Computed values

Pd8BBi2 (space group C2/m) by r2SCAN → resistivity times mean free path along worst axis 23.7 ×10⁻¹⁶ Ω m²
V3W3Mo2 (space group Immm) by r2SCAN → resistivity times mean free path along worst axis 11.8 ×10⁻¹⁶ Ω m²
Sr2Au3Ga (space group Fmmm) by r2SCAN → resistivity times mean free path along worst axis 25.8 ×10⁻¹⁶ Ω m²
MnTa2NbS8 (space group Pmm2) by r²SCAN+rVV10 → resistivity times mean free path along worst axis 471 ×10⁻¹⁶ Ω m²
CaAu2Ga4 (space group Pnma) by r2SCAN → resistivity times mean free path along worst axis 35.5 ×10⁻¹⁶ Ω m²
Zr5Ti5Ge6 (space group Amm2) by r2SCAN → resistivity times mean free path along worst axis 32.9 ×10⁻¹⁶ Ω m²
Ba2Pd4BiAs3 (space group P-4m2) by r2SCAN → resistivity times mean free path along worst axis 72.1 ×10⁻¹⁶ Ω m²
Sc2IrSi2 (space group C2/m) by r2SCAN → resistivity times mean free path along worst axis 31.5 ×10⁻¹⁶ Ω m²
Pd5PtAu2 (space group Pbam) by r2SCAN → resistivity times mean free path along worst axis 9.16 ×10⁻¹⁶ Ω m²
Mg3Rh4Ga (space group P4/mmm) by r2SCAN → resistivity times mean free path along worst axis 9.85 ×10⁻¹⁶ Ω m²
Sb2As (space group C2/m) by r²SCAN+rVV10 → resistivity times mean free path along worst axis 40.4 ×10⁻¹⁶ Ω m²
Mg3Pd2Zn4 (space group C2/m) by r2SCAN → resistivity times mean free path along worst axis 20.9 ×10⁻¹⁶ Ω m²
BaMg2PtAl (space group P4/mmm) by r2SCAN → resistivity times mean free path along worst axis 56.6 ×10⁻¹⁶ Ω m², spin polarisation of current 49 %
Sc2AgGa9 (space group P4/mmm) by r2SCAN → resistivity times mean free path along worst axis 14.3 ×10⁻¹⁶ Ω m²
Sc6CuC4 (space group Cmcm) by r2SCAN → resistivity times mean free path along worst axis 130 ×10⁻¹⁶ Ω m²
Hf4ZnGaC2 (space group P-6m2) by r2SCAN → resistivity times mean free path along worst axis 60.3 ×10⁻¹⁶ Ω m²
Sc5Pb3 (space group P6_3/mcm) by r2SCAN → resistivity times mean free path along worst axis 48.0 ×10⁻¹⁶ Ω m², spin polarisation of current 36 %
SrIrCuGe2 (space group I-4m2) by r2SCAN → resistivity times mean free path along worst axis 15.4 ×10⁻¹⁶ Ω m²
MnCoPt2 (space group P4/mmm) by r2SCAN → resistivity times mean free path along worst axis 14.0 ×10⁻¹⁶ Ω m²
Ba2CuGa3Al4 (space group P-4m2) by r2SCAN → resistivity times mean free path along worst axis 46.6 ×10⁻¹⁶ Ω m²
CaRhAs (space group I4/mmm) by r2SCAN → resistivity times mean free path along worst axis 57.5 ×10⁻¹⁶ Ω m²
Mo5Cr4 (space group I4/mmm) by r2SCAN → resistivity times mean free path along worst axis 20.5 ×10⁻¹⁶ Ω m²
VMnAl (space group I4mm) by r2SCAN → resistivity times mean free path along worst axis 353 ×10⁻¹⁶ Ω m²
Sn6SbAs2Te3 (space group C2/m) by r²SCAN+rVV10 → resistivity times mean free path along worst axis 16.5 ×10⁻¹⁶ Ω m²